Simulation summary

1. FeCo3Ni8 in P-31m, No. 162: PBEsol+SOC magnetization M 1.04 μB/atom
2. FePbO3 in R-3: OFR2 magnetization M 0.40 μB/atom
3. Hf3Mn2Pd in P4/mmm, No. 123, (110)-oriented surface, 9.0 Å film: AM05 (remark: doubtful: the result may owe much to the strain of another method's geometry) magnetization M 0.64 μB/atom
4. Co4NiCu in P3m1, No. 156, (11-20)-oriented surface, 4.9 Å film: vdW-DF magnetization M 1.24 μB/atom